Computed values

Na on Cd's site next to a vacancy of Cd in zinc-blende CdTe (F-43m) (charge -1, atom: Na with 6 Te at 3.08 to 3.84 Å and 2 Cd at 3.42 Å, part of the defect) was studied in r2SCAN ΔSCF (remark: such values missed their lab check, which had only other elements), where its core-level Na 1s binding-energy shift (relative to Na on Cd's site at charge -1) equals 0.96 eV, its initial-state part of the Na 1s shift (relative to Na on Cd's site at charge -1) equals 0.79 eV and its final-state (screening) part of the Na 1s shift (relative to Na on Cd's site at charge -1) equals 0.17 eV. The sodium–sodium complex ($\mathrm{Na_{Zn}}$–$\mathrm{Na_{Zn}}$) in zinc blende ZnS (charge 0, atom: Na with 6 S at 2.59 to 3.24 Å and 3 Zn at 2.90 to 3.00 Å, part of the defect) was studied in PBEsol ΔSCF on r2SCAN geometries (remark: such values missed their lab check, which had only other elements), where its core-level Na 1s binding-energy shift (relative to Na on Zn's site at charge -1) equals 1.40 eV. Within r2SCAN ΔSCF, Al on Mg's site next to Na on Mg's site in MgO (Fm-3m) (charge 0, atom: Na with 6 O at 2.21 to 2.22 Å, part of the defect) (remark: such values missed their lab check, which had only other elements) is found to have a core-level Na 1s binding-energy shift (relative to Na on Mg's site at charge -1) of 0.42 eV, an initial-state part of the Na 1s shift (relative to Na on Mg's site at charge -1) of 0.42 eV and a final-state (screening) part of the Na 1s shift (relative to Na on Mg's site at charge -1) of 0.00 eV.